Calculated properties

1. hydroxylated α-cristobalite SiO2(101) (single silanols, 4.9 OH/nm²), C atom (in CH5GaN; bonded to 3 H and Ga) of the adsorbed product of the step O-GaMe2* + NH3 → O-GaMe(NH2)* + CH4 (earlier: GaMe3 binds at O-H and loses Me as CH4), at a coverage of 0.61/nm²: HSE06 ΔSCF on r²SCAN+rVV10 geometries (remark: not checked against measurements; the product may have lower forms) C 1s binding energy shift with respect to C bound to 3 H and one Ga in gaseous trimethylgallium 0.42 eV
2. amorphous Y2Si2O7, reaction Si-O + NH3 → Si-NH2 + H-O of one molecule with one Si-O bond, at one 1.67 Å bond picked as typical, with the attacked Si bonded to 4 O, and the leaving O to 2 Si at an angle of 123° to the bond: PBE0-D3(BJ) on r²SCAN+rVV10 geometries (remark: a learned potential made the glass) calculated E_g(Γ) before the molecule arrives 6.87 eV, calculated Γ-point electronic gap of the cell in the initial state (molecule in place, not yet reacted) 6.83 eV, calculated transition-state band gap at Γ 6.77 eV, calculated supercell band gap at Γ in the product state 6.78 eV
3. restructured bare β-Si3N4(0001) surface, one impact of a neutral 35 eV Ar atom, at normal incidence, lateral offsets 1.78 Å from N (0.8 Å down from the top) and 0.46 Å from Si (1.9 Å down from the top), surface at 0 K, at F_max on the projectile: r²SCAN+rVV10 on r²SCAN geometries (remark: not checked against measurements; one trajectory, not a mean) potential energy referenced to the undisturbed surface and a distant projectile 18.87 eV
4. a-Al2O3 between two TaN(001) contacts (4.8 extra O/nm²), O atom (bonded to 2 Al at 1.72 to 1.74 Å and 1 La at 2.36 Å; bonded to the added La; 2.8 Å into the amorphous Al2O3 from the electrode's outer plane) at La on Ta's site (0.8 Å outside the electrode's outer plane) in a stack: LAK ΔSCF on r²SCAN geometries (remark: atoms' shifts narrowly missed their lab check; one small model of the interface; the stack has a lower, rebuilt form; includes a wider rearrangement of the stack; atoms move off their sites) change in the same atom's O 1s binding energy on introducing the defect -0.45 eV
5. amorphous In-Zn-O with In:Zn = 2:1, O atom (bonded to 2 In and 2 Zn; 2.61 Å from the defect) at an O vacancy (charge +2; the missing O was bonded to 4 In; nearest metals In at 2.1 Å, In at 2.3 Å, In at 2.5 Å, In at 2.6 Å and In at 3.3 Å): HSE06 on r²SCAN geometries (remark: such values missed their lab check; a learned potential made the glass) ¹⁷O NMR quadrupolar coupling parameter C_Q 3.95 MHz
6. loss of one F atom from adsorbed HfH(NH)F to the Hf/N-terminated HfN(100) surface, leaving HfH(NH)* and F*: harmonic transition-state theory on rev-vdW-DF2 (remark: this method missed its lab check on barriers) log10 of the forward rate constant in s⁻¹ at 200 °C -1.3, log10 of the forward rate constant in s⁻¹ at 300 °C 1.0, log10 of the forward rate constant in s⁻¹ at 400 °C 2.7, common logarithm of the rate constant of the back reaction in s⁻¹ per site, at 300 °C and unit coverages 5.1
7. TiH3Br + H2 → TiH4 + HBr (gas-phase protonolysis): PBE0-D3(BJ)//ωB97X-D3(BJ) (remark: the same calculation in ωB97M-V missed its lab check on transition metals' reaction enthalpies) enthalpy of reaction at 298 K 200.8 kJ mol⁻¹
8. amorphous In-Ga-Zn oxide (In:Ga:Zn = 3:2:1), O atom (bonded to 2 In and 1 Ga; 2.75 Å from the defect) at interstitial H (charge -1; as a hydroxyl; nearest metals In at 2.6 Å, Zn at 2.6 Å, In at 2.7 Å, Ga at 2.8 Å and Ga at 3.0 Å): DFT (r2SCAN) (remark: such values missed their lab check; a learned potential made the glass; it may ionize in a larger cell; metals trap two of the electrons, and in HSE06 such forms are almost never as stable as charge +1) ¹⁷O NMR quadrupolar coupling parameter C_Q 5.89 MHz, EFG asymmetry parameter η 0.41
9. AlSb in F-43m, Ge on Al's site at the Al core of the 90° Shockley partial, Burgers vector 1/6⟨112⟩, line along ⟨110⟩, glide plane (111), core structure: glide set, with the double-period reconstruction, one defect per 17.5 Å of line: DFT (r2SCAN) shortest interatomic distance from Ge in the bulk crystal (charge state +1) 2.68 Å, Löwdin charge of Ge in the bulk, charge state +1 -0.04 e
10. ZrHfO4 in Pc, Mg_Hf–V_O pair, polar orthorhombic phase, Hf and Zr in alternate (001) planes, charge +1, spin 1/2, on the O site with 2 Hf and 1 Zr at a mean 2.11 Å, about C1 symmetry, nucleus: O with 1 Mg at 2.06 Å, 2 Zr at 2.10 to 2.23 Å and 1 Hf at 2.21 Å, 2.84 Å from the atom with the most spin: PBEsol on HSE06 geometries (remark: this charge is never the stable one) ¹⁷O hyperfine coupling (A_xx + A_yy + A_zz)/3 -2.72 MHz, anisotropic ¹⁷O hyperfine coupling constant b (A∥ = a + 2b) -5.43 MHz, ¹⁷O quadrupolar coupling constant C_Q 1.04 MHz, ∫(ρ↑ − ρ↓) dV over the atom's Voronoi cell 0.033 electrons
11. zinc-blende SiC, C_Si–H_i pair, 3C polytype, charge +1, C3v symmetry, local vibrational mode: the 4th highest of 4, mostly of atoms other than the defect's H and C, in a phonon gap: DFT (r2SCAN) fractional contribution to the mode kinetic energy from a C neighbour 1.09 Å away from the H of the defect 0.47, fraction of the mode's kinetic energy on a nearby Si atom (largest contribution among 3 such atoms) 0.07, modal KE fraction (nearby Si, 2nd highest value of 3) 0.06, modal KE fraction (nearby Si, 3rd highest value of 3) 0.06, fractional contribution of the defect's carbon atom to the kinetic energy of the mode 0.05, fractional contribution of the defect's hydrogen atom to the kinetic energy of the mode 0.04
12. V2AlC in P63/mmc, MAX-phase structure, in tension along [2-1-10], other stresses relaxed: DFT (r2SCAN) (remark: run without spin, though a magnetic state lies lower at the highest stress; past the first instability in r2SCAN) shortest interatomic distance d(Al–Al) at the highest stress for pairs that were neighbours before straining 3 Å, longest Al–Al bond length at peak stress (bonds as defined in the unstrained crystal) 3.53 Å, min. V-C distance at max. stress (neighbors defined at zero strain) 1.95 Å, largest separation of initially neighbouring vanadium and carbon atoms at the highest stress reached 2.17 Å, min. V-Al distance at max. stress (neighbors defined at zero strain) 2.77 Å, largest separation of initially neighbouring vanadium and aluminum atoms at the highest stress reached 2.78 Å
13. single Al adatom at an A-type step on Al(111) with Zn in every other edge site: r²SCAN+rVV10 (remark: this method missed its lab check on metal adatoms; the adatom is metastable, as it's lower once it enters or rearranges the surface; the added element's arrangement is assumed) E_ads(step foot) relative to the gas-phase atom (negative = exothermic) -3.665 eV
14. monoclinic ZrO2, Ca_Zr–Ti_Zr pair, most stable configuration of each charge state: DD-r²SCAN (remark: not checked against measurements) lowest principal value of the force dipole tensor at defect charge q = -2, Fermi level at the top of the valence band (positive when it dilates the crystal) -1.8 eV, middle eigenvalue of the elastic dipole tensor, charge state -2, E_F at the valence band maximum (positive for lattice expansion) 4.6 eV, largest principal value of the elastic dipole tensor in charge state -2 with the Fermi level at the VBM (positive for lattice expansion) 13.8 eV
15. rutile SnO2 in P42/mnm, Ru on Sn's site, charge +1, spin 3/2, about D2h symmetry, nucleus: O with 1 Ru at 1.98 Å and 2 Sn at 2.11 Å, 1.98 Å from the atom with the most spin, mean of 2 alike: DD-PBE0 on HSE06 geometries ¹⁷O hyperfine coupling (A_xx + A_yy + A_zz)/3 -1.66 MHz, anisotropic ¹⁷O hyperfine coupling constant b (A∥ = a + 2b) -4.02 MHz, ¹⁷O quadrupolar coupling constant C_Q 6.45 MHz, ∫(ρ↑ − ρ↓) dV over the atom's Voronoi cell 0.092 electrons
16. a-In–Ga–Zn–O with cation ratio In:Ga:Zn = 2:3:1, O atom (bonded to 2 In and 1 Zn; 2.80 Å from the defect) at interstitial H (charge -1; as H on metal; nearest metals Ga at 1.7 Å, Zn at 1.8 Å, Ga at 2.7 Å, Ga at 3.1 Å and In at 3.2 Å): LAK on r²SCAN geometries (remark: such values missed their lab check; a learned potential made the glass; usually not the lowest form at this charge) ¹⁷O NMR quadrupolar coupling parameter C_Q 6.08 MHz
17. aqueous [WOCl(OH)3(H2O)]⁻, distorted octahedral, doublet: B3LYP-D4/C-PCM with no outer waters highest harmonic frequency 3834 cm^-1
18. Ta4N3 in I4/mmm, Sn_Ta, rocksalt superstructure with ordered vacancies, minimum over the inequivalent sites: RPBE on r²SCAN geometries (remark: not checked against measurements) defect formation energy of dissolved Sn, chemical potentials fixed by bulk Sn and bulk Ta 4.20 eV
19. wurtzite ZnO in P6_3mc, Ru_Zn, total spin moment of 1 μB in the +3 charge state and 0 μB in the +2 charge state: DFT (r2SCAN) (remark: one charge would lose its carrier to a band) mass-weighted lattice relaxation ΔQ between the +3 and +2 charge states 2.05 amu^½ Å, maximum ionic displacement between the +3 and +2 charge states 0.13 Å
20. Ag substituted at the Ni position in non-crystalline Ni60Nb40, unweighted average over sites: DFT (r2SCAN) (remark: a learned potential made the glass) QTAIM charge of Ag -0.70 e, Bader atomic volume of Ag 17.1 Å^3, magnetic moment of Ag 0 μB, nearest-neighbour distance from Ag 2.48 Å
21. F diffusion into the Si-terminated PtSi(011) surface, axis convention b < a < c, the least-bound F of an adlayer with θ(F) = 5.1 nm⁻² (4 per cell), other F atoms remaining on the surface, hop from the preferred site 0–2.37 Å deep to the preferred site 2.37–4.73 Å deep: RPBE + harmonic transition-state theory on rescaled rev-vdW-DF2 geometries and vibrations (remark: not checked against measurements) log₁₀ k (T = 200 °C, k in s⁻¹) -7.2, log₁₀ k (T = 300 °C, k in s⁻¹) -3.8, log₁₀ k (T = 400 °C, k in s⁻¹) -1.3
22. amorphous In-Ga-Zn oxide (In:Ga:Zn = 1:3:6), O atom (bonded to 1 In, 1 Ga and 2 Zn; 2.84 Å from the defect) at interstitial H (charge -1; as H on metal; nearest metals Zn at 1.7 Å, Zn at 1.7 Å, Ga at 2.9 Å, Zn at 3.1 Å and Ga at 3.4 Å): DFT (r2SCAN) (remark: not checked against measurements; a learned potential made the glass; usually not the lowest form at this charge; without the cell's charged background, about 0.2 eV higher per unit of positive charge; with the core hole its sign may differ) ΔE_B(O 1s, initial state) with respect to the pristine-film O average -0.19 eV, initial-state chemical shift of the O 1s XPS binding energy from the same atom's defect-free value -0.12 eV
23. one Se atom on free-standing monolayer 1H-MoS2 with O in place of one S of the upper face, where it lands from above: r²SCAN+rVV10 height h relative to the sheet's mid-plane (positive above) 3.59 Å, QTAIM charge of Se -0.04 e, site-projected magnetic moment of Se inside its PAW sphere 0.00 μB, minimum guest-to-sheet selenium–sulfur distance r_min 2.08 Å, greatest distance by which a membrane atom is displaced 0.04 Å, net spin magnetisation 0.00 μB
24. gaseous InH2(NEtMe), name: (ethylmethylamido)dihydridoindium: binary-encounter-Bethe (BEB) theory on G0W0 levels//ωB97X-D3(BJ) (remark: not checked against measurements) total EI cross section (70 eV) 16.9 Å², total EI cross section (100 eV) 16.5 Å², total EI cross section (200 eV) 13.2 Å², total EI cross section (500 eV) 7.87 Å², total EI cross section (1000 eV) 4.81 Å²
25. F-covered GaAs(110) at a coverage of 5.9 F atoms/nm², starting from the clean surface, 1.35 nm² slab cell: r²SCAN+rVV10 (remark: a rebuilt layer, which a real surface needn't reach; from a provisional projection) average ICOHP of the F-Ga bonds for added F coordinated to 2 Ga -4.14 eV, mean BO(F–Ga) by ICOBI, added F bonded to 2 Ga 0.40
26. amorphous In-Ga-O with In:Ga = 1:2, O atom (bonded to 1 In and 2 Ga; 1.69 Å from the defect) at interstitial H (charge +1; as a hydroxyl; nearest metals Ga at 2.3 Å, In at 2.6 Å, In at 2.6 Å, Ga at 2.7 Å and Ga at 2.7 Å): HSE06 on r²SCAN geometries (remark: such values missed their lab check; a learned potential made the glass) ¹⁷O NMR quadrupolar coupling parameter C_Q 3.98 MHz
27. clean Ge(111)-2x2, adatom model, reaction BCl3(g) → BCl2* + Cl* (dissociative adsorption; BCl2 goes to the Ge rest atom and Cl to the Ge adatom) at an adatom and the nearest rest atom (bare Ge and bare Ge), in-plane supercell area 1.66 nm²: r²SCAN+rVV10 B-Ge bond length of the newly formed bond in the product 2.06 Å, Cl-Ge bond length of the newly formed bond in the product 2.20 Å
28. OH-containing amorphous SiO2 (OH/Si molar ratio 1/6, cell composition Si36O75H6), reaction Si-OH + CH3OH → Si-OCH3 + H2O of one molecule with one Si-OH bond, reaction at the bond whose TS lies lowest of those examined: r²SCAN+rVV10 (remark: barely checked against measurements; the glass is a bond-switching model; probably about 0.2 eV too low, to judge by coupled cluster on molecules) activation energy E_a from the lowest-energy pre-reaction state at the bond 0.92 eV
29. aqueous cleavage of the Si-O bond of Si(OH)3-OPO(OH)2 (a cluster model of phosphosilicate glass) by HF2⁻ with NH4⁺, 1 M pre-complexed etchant, +3 explicit H2O, associative route: ωB97M-V/SMD//B3LYP-D4 (remark: this method missed its lab check) electronic energy of the pre-reaction complex with respect to the separated reactants -85.3 kJ mol⁻¹, electronic energy of TS1 (Si–F bond formation and 2 H transfers) relative to the separated reactants -57.4 kJ mol⁻¹, relative electronic energy of the adduct intermediate (separated reactants set to zero) -115.3 kJ mol⁻¹, electronic energy of the second transition state (Si–O bond breaking with hydrogen transfer) with respect to the isolated reactants -85.8 kJ mol⁻¹, ΔE_el(separated reactants → product complex) -107.4 kJ mol⁻¹
30. Cl-saturated Si(001)-(2×1) surface, reaction P(SiH3)3(g) + Cl* → P(SiH3)2* + SiH3Cl(g) (exchange with a surface group; the two bonds swap partners) at a surface Si atom, A_cell = 2.36 nm²: transition-state theory on HSE06-D3(BJ)//r²SCAN+rVV10 with a ωB97M-V cluster correction (remark: not checked against measurements) log10(k/s⁻¹) from the adsorbed state at 800 °C 3.0, log10(k/s⁻¹) from the adsorbed state at 1000 °C 4.0
31. hydroxylated monoclinic HfO2 (-111) with terminal and bridging OH densities of 2.3 and 2.3 nm⁻² respectively, reaction O-H* + O-SiCl3* → (O)2SiCl2* + HCl (later ligand exchange; following O-H* + SiCl4 → O-SiCl3* + HCl; the grafted Si is bonded to two O of the surface), A_cell = 1.31 nm²: rev-vdW-DF2//r²SCAN+rVV10 (remark: not checked against measurements; other bonds change too) energy of reaction including desorption of the gaseous product 1.24 eV, reaction energy to the adsorbed products, before desorption 0.84 eV, desorption energy E_des of the gaseous product 0.41 eV
32. amorphous In-Zn-O with In:Zn = 1:5, O atom (bonded to 4 Zn; 3.96 Å from the defect) at interstitial H (charge +1; as a hydroxyl; nearest metals Zn at 2.2 Å, Zn at 2.4 Å, Zn at 2.6 Å, Zn at 2.7 Å and In at 2.8 Å): LAK on r²SCAN geometries (remark: such values missed their lab check; a learned potential made the glass) ¹⁷O NMR quadrupolar coupling parameter C_Q -1.50 MHz